Task: estimate the r2SCAN+SOC result for the (100) surface of Pd2Au3Sn2 [C2/m] (9.2 Å film) (remark: doubtful).
Answer: DOS near E_F (about ±0.2 eV) 0.274 states/eV per atom